First-principles data

At the rev-vdW-DF2 level, tricarbonyl(1,3-cyclohexadiene)ruthenium adsorbed on bare Cu(111) (coverage 1.14 × 10¹⁴ cm⁻², molecular state) (remark: partly dissociated, with a bond stretched by over 18%; at best metastable, as a reacted form is lower in r2SCAN+rVV10) shows a shortest bond from adsorbate Ru to surface Cu of 2.58 Å.